Relaxed structures from a DFT study of the reaction TiI4* → TiI3* + I* on Al-terminated Al3Ti(110) precovered with 7.1 CH3 per nm²

They can include metastable forms and reference structures, such as a clean host or a free molecule. Learned potentials proposed many of the starting structures, and made any amorphous part.

A slab (Al66C10H30Ti18), relaxed in rev-vdW-DF2 with the first 48 atoms held:
124
Lattice="10.842 0 0 -2.7105 12.9145 0 0 0 27.5" pbc="T T F"
Al 1.355 2.152 6
Al 4.066 2.152 6
Al 6.776 2.152 6
Al 9.487 2.152 6
Al -1.355 6.457 6
Al 1.355 6.457 6
Al 4.066 6.457 6
Al 6.776 6.457 6
Al -1.355 10.762 6
Al 1.355 10.762 6
Al 4.066 10.762 6
Al 6.776 10.762 6
Al 0 0 7.355
Ti 2.711 0 7.355
Al 5.421 0 7.355
Ti 8.132 0 7.355
Ti 0 4.305 7.355
Al 2.71 4.305 7.355
Ti 5.421 4.305 7.355
Al 8.132 4.305 7.355
Al 0 8.61 7.355
Ti 2.711 8.61 7.355
Al 5.421 8.61 7.355
Ti 8.131 8.61 7.355
Al 1.355 2.152 8.71
Al 4.066 2.152 8.71
Al 6.776 2.152 8.71
Al 9.487 2.152 8.71
Al -1.355 6.457 8.71
Al 1.355 6.457 8.71
Al 4.066 6.457 8.71
Al 6.776 6.457 8.71
Al -1.355 10.762 8.71
Al 1.355 10.762 8.71
Al 4.066 10.762 8.71
Al 6.776 10.762 8.71
Ti 0 0 10.066
Al 2.711 0 10.066
Ti 5.421 0 10.066
Al 8.132 0 10.066
Al 0 4.305 10.066
Ti 2.71 4.305 10.066
Al 5.421 4.305 10.066
Ti 8.132 4.305 10.066
Ti 0 8.61 10.066
Al 2.711 8.61 10.066
Ti 5.421 8.61 10.066
Al 8.131 8.61 10.066
Al 9.481 2.158 11.273
Al 6.793 10.762 11.274
Al 4.066 2.134 11.441
Al 6.774 2.118 11.432
Al 4.069 6.442 11.445
Al 1.338 6.474 11.448
Al 9.457 6.495 11.366
Al 1.368 10.776 11.432
Al 4.088 10.755 11.44
Al 1.335 2.151 11.454
Al 6.767 6.457 11.55
Al -1.358 10.776 11.45
Ti 5.412 4.238 12.694
Ti -0.062 4.336 12.732
Ti 5.471 12.884 12.712
Ti 2.719 0.021 12.751
Ti 2.735 8.615 12.754
Al 5.414 8.621 12.829
Ti 8.16 8.616 12.76
Al 0.041 0.002 12.913
Al 8.096 4.288 12.893
Al 0.043 8.687 12.949
Al 2.669 4.276 12.972
Al 2.728 12.904 12.95
Al 9.521 2.177 13.828
Al 6.801 10.758 13.832
Al 9.453 6.404 13.973
Al 6.826 2.027 14.204
Al 4.232 6.386 14.173
Al 1.394 10.808 14.249
Al 1.316 2.086 14.281
Al 4.08 2.234 14.305
Al 1.333 6.431 14.256
Al 4.14 10.655 14.275
Al -1.372 10.835 14.258
H 7.801 8.479 14.837
Al 6.227 4.664 15.06
C 8.315 7.53 15.175
H 7.502 6.958 15.641
H 8.019 0.616 16.026
H 8.994 7.879 15.971
C 7.377 1.509 16.092
C 4.393 6.986 16.097
C 0.73 2.01 16.216
C 4.663 10.521 16.223
C -1.791 10.832 16.237
C 1.465 11.245 16.222
H -0.283 1.588 16.334
C 3.97 2.316 16.322
C 1.114 6.531 16.26
H 5.372 7.45 16.292
H 3.627 7.749 16.291
H 5.627 9.998 16.347
H 8.031 10.484 16.467
H 2.377 11.814 16.451
H 0.602 11.86 16.511
H 7.943 2.288 16.624
H 0.717 3.027 16.643
H 3.207 3.052 16.622
H 0.099 6.245 16.578
H 1.321 7.543 16.642
H -1.69 11.853 16.637
H 6.496 1.243 16.698
H 1.816 5.834 16.745
H 4.761 11.518 16.678
H 3.692 1.344 16.757
H 1.411 1.388 16.816
H 4.922 2.622 16.776
H 4.246 6.17 16.823
H 3.913 9.953 16.793
H -1.091 10.179 16.781
H 1.464 10.332 16.838
H 8.014 4.667 16.92
C 6.92 4.809 16.906
H 6.698 5.784 17.362
H 6.478 4.034 17.55
